Task: estimate the r2SCAN+U+rVV10 shifted to the HSE06 gap result for WTl2RbCl8 (#10).
Answer: calculated absorption onset relative to the band gap 0.04 eV, direct absorption onset at α = 10 μm⁻¹ 1.52 eV, direct contribution to the absorption coefficient at 589 nm 8.3 per μm and limiting efficiency of a 0.5-micrometre-thick solar cell based on the direct absorption spectrum 32.1 %